Compound & Method & Remark & ΔH^‡ at 298 K for one step, referenced to isolated reactants [kJ mol⁻¹] \\
\hline
the gas-phase reaction GaMe2Cl + H2O → GaMeCl(OH) + CH4 & ωB97M-V//PBE0-D3(BJ) in PySCF & not checked against measurements; the barrier from the reactants' complex may be much higher & 53.3 \\